Calculated properties

r2SCAN+rVV10 run on tetragonal double perovskite Sr2CdWO6 (space group I4/m) finished: cell volume per atom = 13.5 Å³ per atom
r2SCAN run on Y3Mn3Ga2B (space group P-62m) finished: cell volume per atom = 19.0 Å³ per atom